Compound, Symmetry, Case, Theory, Result
ZrMoGe2Sb2, P4mm, -, r2SCAN meta-GGA, "electronic density of states near the Fermi level (within about 0.2 eV) 0.301 states/eV per atom; Drude ħω_p (rms average over x, y and z) 2.147 eV; Drude plasma frequency for light polarized in the basal plane 2.037 eV; directionally averaged resistivity–mean free path product 43.74 10⁻¹⁶ Ω m²; bulk resistivity × MFP, basal plane 45.55 10⁻¹⁶ Ω m²"
1T-TaS2, P-3m1, +2.4% biaxial strain in the (0001) plane, rVV10, "electronic density of states near the Fermi level (within about 0.2 eV) 0.636 states/eV per atom; average electron speed at the Fermi level 4.454 10⁵ m/s; strain energy E_s 12.67 meV atom⁻¹; average in-plane normal stress (+ tensile, − compressive) 3.970 GPa"
Ta5Pd2, I4/mmm, +1.6% biaxial strain in the (001) plane, DFT (PBEsol), "electronic density of states near the Fermi level (within about 0.2 eV) 0.860 states/eV per atom; strain energy E_s 7.797 meV atom⁻¹; average in-plane normal stress (+ tensile, − compressive) 4.200 GPa"
NiAs-type SnIr, -, -, GAM, electronic density of states near the Fermi level (within about 0.2 eV) 0.402 states/eV per atom; average electron speed at the Fermi level 7.579 10⁵ m/s